{"formula": "Na₂Ga₂Se₃", "sg": "C2/m, monoclinic", "case": "point defect S_Se (site 1 of 2), on 1 of 12 sublattice sites", "xc": "PET-OMat-S (machine-learned potential)", "substitution energy [eV]": -0.13}
{"formula": "4H-tin disulfide", "case": "sheet, 1L nanosheet", "xc": "PBE+D3(BJ)", "ionization energy [eV]": 6.75, "measured": "SnS2 (P-3m1): ionisation energy 6.44 eV (single crystal, 300 K, slight surface contamination, possible band bending, XPS)"}